First-principles data

[LC-ωPBE-D3(BJ)/SMD//B3LYP-D4] aqueous HF + H₃O⁺ etch step on an oxidized Zr nitride surface (cluster Zr(OH)₃-NHZr(OH)₃, Zr-N bond broken), extra explicit H2O: 3, etchant: 1 mol/L, preassociated, pathway: metal binds incoming ligand first (remark: this method missed its lab check; the change with temperature is unreliable; rough, as its top isn't a saddle; the metal has fewer neighbors than in many solids, so may react far more easily than its film; the metal may hold too few waters; ωB97M-V's barriers on metals are below measured ones; forms with a further bridge, which can be much lower, were left out): log10 of the Eyring rate per bond in s⁻¹ (80 °C, 1 mol/L of preassociated etchant) = 4.2
[HSE06] GaN, technetium substitutional on gallium, ground-state configuration in each charge state (remark: not checked against measurements): transition level above the valence band top at a hydrostatic volume change of -1.5% (+2/+1) = 1.472 eV, transition level above the valence band top at a hydrostatic volume change of +1.5% (+2/+1) = 1.515 eV, transition level above the valence band top at -2% biaxial strain in the (001) plane (+2/+1) = 1.403 eV, transition level above the valence band top at +2% biaxial strain in the (001) plane (+2/+1) = 1.451 eV, transition level above the valence band top at -1% strain under uniaxial stress along [100] in the most favourable orientation (+2/+1) = 1.432 eV, transition level above the valence band top at +1% strain under uniaxial stress along [100] in the most favourable orientation (+2/+1) = 1.465 eV
[HSE06 ΔSCF on r2SCAN+rVV10 geometries] HfO₂(1̄11) (monoclinic, hydroxylated, 2.3 terminal OH nm⁻² + 2.3 bridging OH nm⁻²), Cl atom (bonded to Hf of the surface) of reacted HfCl4 (split into Cl3Hf (on Hf and O) and Cl (on Hf)), adsorbed at an areal density of 0.76/nm² (remark: its lab check passed, but had no case like this; other products may be lower): core-level Cl 2p3/2 binding energy (from the vacuum level of the adsorbate-free surface, calibrated to one measured line) = 202.53 eV
[ωB97X-D3(BJ)] transition state of the gas-phase reaction RuCp2 + C6H5OH → Ru(OC6H5)Cp + CpH, singlet path; second reactant: a molecular model of a phenolic hydroxyl; surface modeled: an oxidised carbon mask, or a resist: Ru-C distance (breaking bond) = 2.18 Å, Ru-C Mayer bond order (breaking bond) = 1.32, H-O distance (breaking bond) = 1.27 Å, H-O Mayer bond order (breaking bond) = 0.35, Ru-O distance (forming bond) = 2.11 Å, Ru-O Mayer bond order (forming bond) = 0.35